formula, system, method, remark, ΔE_seg from a substitutional site in bulk RuAl (negative = attractive) [eV]
Ta substituting for Ru at the coincidence interface of RuAl(110) with O-terminated α-quartz SiO2(0001), "substituting on the most open Ru site, one solute atom per 1.26 nm², matched at 10:6 surface cells, rotated by 0°, SiO2 strained by 1.1% and -1%", r²SCAN, "not checked against measurements; an idealized interface, with no sites tried inside the SiO2; the partner has distorted; may not be fully relaxed; the host has moments that may be an artifact; the interface was relaxed in a higher electronic state", -1.06
substitutional Mn on the Ru sublattice at the Σ7 (321)/[-111] STGB in CsCl-type RuAl, "solute swapped for a Ru atom 1.4 Å from the plane of the boundary, one per 1.00 nm² of boundary area", r²SCAN, not checked against measurements, -0.15
W substituting for Al at the RuAl(110)/Ta-terminated WC-type TaN(0001) coincidence interface, "substituting for Al 3.2 Å from the interface plane, one solute atom per 1.51 nm², matched at 6:10 surface cells, rotated by 24.7°, TaN strained by 1.6% and -0.5%", r²SCAN, "not checked against measurements; an idealized interface, with no sites tried inside the TaN", 0.14